We ran r2SCAN+rVV10 on the reaction Mo(NMe2)4 → Mo(NMe2)3* + NMe2* (Mo(NMe2)4 = tetrakis(dimethylamido)molybdenum) at a full inhibitor layer of aniline (bound by aniline → C6H6N* + ½ H2; 2.6 per nm²), less one molecule per cell, on bare Mo(110) (1.54 nm² cell) (remark: not checked against measurements; an unconfirmed saddle; its electronic state is in doubt) and found that its activation barrier (from the adsorbed state) is 1.04 eV.
We ran rev-vdW-DF2//r2SCAN+rVV10 on the etch step (*N)2(*NH)SiBr + HF(g) + H2O(g) → (*N)2(*NH)SiF + HBr(g) + H2O(g) (HF replacing Br, with H2O as the proton's relay) on β-Si3N4(0001) (NH2: 6.0 nm⁻², NH: 6.0 nm⁻²) (1.50 nm² cell) (remark: r2SCAN+rVV10 missed its lab check on barriers; a higher saddle may lie on the way; the saddle covers only part of the step) and found that its activation barrier (from the adsorbed state) is 1.43 eV, its transition-state energy (relative to the separated reactants) is 0.29 eV and its reverse barrier (from the adsorbed products) is 1.53 eV.
When the etch step Cl2(g) → Cl (near the surface, with no covalent bond to it) + Cl (on a further Si), with none of the surface's bonds parted (the first reaction of Cl2 near the Si-Ge back bond of (*Ge)SiCl3; once the site has reacted with 2 Cl2; Ge in place of two of the site's Si neighbours) on Si(100)-(2×1), with one Cl on each dimer atom (1.18 nm² cell) is calculated with RPBE//r2SCAN+rVV10 (remark: r2SCAN+rVV10 missed its lab check on barriers; a higher saddle may lie on the way; another bond may react more easily; includes the strain of a crowded layer), the activation barrier (from the adsorbed state) is 1.87 eV, the transition-state energy (relative to the separated reactants) is 2.00 eV and the overall barrier (largest rise from any state to a later one) is 2.00 eV.
We ran r2SCAN+rVV10 on the reaction NH3(g) + CH3* → NH2* + CH4(g) (exchange with a surface group; the molecule's H atom bonds to the surface group's C atom, and the rest of the molecule stays on the surface) at a surface Ga atom on otherwise H-terminated GaN(0001) with one Al atom substituted at the nearest equivalent top-layer site not bonded to the reaction site (H on three top atoms in four, a neighbouring Ga bears H, 1.05 nm² cell) (remark: not checked against measurements) and found that its activation barrier (from the adsorbed state) is 1.53 eV, its transition-state energy (relative to the separated reactants) is -0.50 eV and its reverse barrier (from the adsorbed products) is 0.20 eV.
When the reaction Ge2H6(g) → Ge2H5* + H* (dissociative adsorption; Ge2H5 goes to the Ge atom and H to the Si atom) at the two atoms of one dimer (bare Si and bare Ge) on otherwise hydrogen-covered silicon (001)-(2×1) surface (2.36 nm² cell) is calculated with r2SCAN+rVV10 (remark: this method missed its lab check on barriers), the activation barrier (from the adsorbed state) is 0.29 eV, the transition-state energy (relative to the separated reactants) is -0.26 eV, the reverse barrier is 2.17 eV and the overall barrier (largest rise from any state to a later one) is 0.29 eV.
We ran HSE06-D3(BJ)//r2SCAN+rVV10 on the ligand transfer F* + SiCl4 → Cl* + SiFCl3, which hands Cl to a top Al atom (originally bonded to 3 O and 3 F; already with 1 Cl in place of as many F) on fluorinated α-Al2O3 (0001) surface with an F coverage of 15.3 nm⁻² (1.37 nm² cell) (remark: r2SCAN+rVV10 missed its lab check on barriers; a higher saddle may lie on the way; a surface atom is also pulled from its site) and found that its activation barrier (from the adsorbed state) is 2.87 eV, its transition-state energy (relative to the separated reactants) is 2.42 eV, its reverse barrier (from the adsorbed products) is 0.97 eV and its overall barrier (largest rise from any state to a later one, desorption included) is 2.87 eV.
We ran HSE06-D3(BJ)//r2SCAN+rVV10 on the reaction C4H10O3P* + H2O → BuPO3H2 + OH* at a full inhibitor layer of butylphosphonic acid (bound by BuPO3H2 + OH* → PC4H10O3* + H2O; 0.7 per nm²) on methylated a-SiO2 representing SiOCH, with surface densities of 2.8 nm⁻² for Si-CH3 and 1.4 nm⁻² for OH (1.45 nm² cell) (remark: r2SCAN+rVV10 missed its lab check on layers' densities and losses; one patch of a glass that a learned potential made; the products lie above the transition state; the saddle covers only an earlier part of the step; the slab may have a lower form) and found that its activation barrier (from the adsorbed state) is 0.67 eV and its transition-state energy (relative to the separated reactants) is 0.17 eV.
We ran RPBE//r2SCAN+rVV10 on the reaction SiH4 → SiH3* + H* on clean copper (111) surface (0.88 nm² cell) (remark: r2SCAN+rVV10 missed its lab check on barriers; the saddle may be that of another motion) and found that its activation barrier (from the adsorbed state) is 0.03 eV, its transition-state energy (relative to the separated reactants) is 0.47 eV and its largest barrier from a minimum on the path itself is 0.10 eV.
We ran rev-vdW-DF2//r2SCAN+rVV10 on the etch step *WO2F + *F → WO2F2(g) (the W is an adatom, and takes F from the terrace) on W(110) with a terrace F coverage of 3.5 nm⁻² (1.13 nm² cell) (remark: not checked against measurements; other bonds change too; the saddle may be that of another motion) and found that its activation barrier is 0.10 eV, its reverse barrier (from the adsorbed products) is 0.15 eV and its overall barrier (largest rise from any state to a later one, desorption included) is 3.89 eV.
We ran ωB97M-V//r2SCAN+rVV10 on the reaction NH3(g) → NH2* + H* (dissociative adsorption; NH2 goes to the Ga atom and H to the N atom) at two bonded surface atoms (bare Ga and bare N) on clean GaN(10-10) surface (1.32 nm² cell) (remark: r2SCAN+rVV10 missed its lab check on barriers) and found that its activation barrier (from the adsorbed state) is 0.93 eV and its transition-state energy (relative to the separated reactants) is -0.69 eV.
When the reaction SiH4(g) + H* → SiH3* + H2(g) (exchange with a surface group; the molecule's Si atom gives one of its own H atoms to the leaving group, and takes the surface's) at a surface Si atom on H-covered Si(001)-2×1, with one C atom just under the site (2.36 nm² cell) is calculated with r2SCAN+rVV10 (remark: not checked against measurements), the activation barrier (from the adsorbed state) is 2.36 eV, the transition-state energy (relative to the separated reactants) is 2.16 eV, the reverse barrier (from the adsorbed products) is 2.31 eV and the overall barrier (largest rise from any state to a later one, desorption included) is 2.36 eV.
When the etch step *Hf + *OH + HF(g) → *Hf-F + H2O(g) (HF turning OH into H2O) on OH-covered m-HfO2(001) with 7.6 nm⁻² bridge-bonded OH (1.06 nm² cell) is calculated with rev-vdW-DF2//r2SCAN+rVV10 (remark: not checked against measurements; the barrier may be largely the molecule's release from another site), the activation barrier (from the adsorbed state) is 0.30 eV, the transition-state energy (relative to the separated reactants) is -0.38 eV and the reverse barrier (from the adsorbed products) is 0.38 eV.
We ran HSE06-D3(BJ)//r2SCAN+rVV10 on the ligand transfer F* + AlCl3 → Cl* + AlFCl2, which hands Cl to a top Ga atom (originally bonded to 3 F and 2 O) on fluorinated β-Ga2O3(010), with 11.6 F per nm² (1.37 nm² cell) (remark: r2SCAN+rVV10 missed its lab check on barriers; a higher saddle may lie on the way; the surface is metastable, as it has a lower form) and found that its activation barrier (from the adsorbed state) is 0.69 eV, its transition-state energy (relative to the separated reactants) is -1.79 eV, its reverse barrier (from the adsorbed products) is 0.80 eV and its overall barrier (largest rise from any state to a later one, desorption included) is 1.90 eV.
We ran HSE06-D3(BJ)//r2SCAN+rVV10 on the reaction B2H6(g) → BH3* + BH3(g) (dissociative adsorption; one BH3 stays on the Ge rest atom) at an adatom and the nearest rest atom (bare Ge and bare Ge) on clean (111) surface of germanium in its 2×2 adatom reconstruction (1.66 nm² cell) (remark: r2SCAN+rVV10 missed its lab check on barriers; the products lie above the transition state; the saddle covers only part of the step) and found that its activation barrier (from the adsorbed state) is 0.35 eV, its transition-state energy (relative to the separated reactants) is -0.02 eV and its overall barrier (largest rise from any state to a later one, desorption included) is 1.25 eV.
We ran RPBE//r2SCAN+rVV10 on the reaction NH2* → NH* + H* (decomposition of an adsorbed fragment; the group's H moves to a surface N atom that is three or more bonds from its site, and its N atom bonds to a surface Al atom that is two bonds from its site) at two bonded surface atoms (Al-NH2 and N-H) on otherwise clean (10-10)-oriented AlN surface (1.23 nm² cell) (remark: r2SCAN+rVV10 missed its lab check on barriers) and found that its activation barrier (from an intermediate) is 1.43 eV and its reverse barrier is 0.75 eV.
We ran rev-vdW-DF2//r2SCAN+rVV10 on the reaction MoCl5 → MoCl4* + Cl* on pristine TiN(100) (1.16 nm² cell) (remark: r2SCAN+rVV10 missed its lab check on barriers) and found that its activation barrier (from the adsorbed state) is 0.86 eV and its transition-state energy (relative to the separated reactants) is -4.83 eV.